Within r2SCAN, the recoil ejection of Ru from the surface of Ru(0001) without adsorbates (kick along the outward normal to the Ru atom, which has 9 Ru-Ru bonds to the surface and is outermost, 0.76 nm² cell at 0 K) is found to have a mean length of its Ru-Ru bonds to the surface (before the kick) of 2.66 Å, a net Bader charge of the kicked ruthenium atom prior to recoil of -0.06 e and an avg. Bader charge (bonded Ru neighbors, pre-kick) of -0.02 e.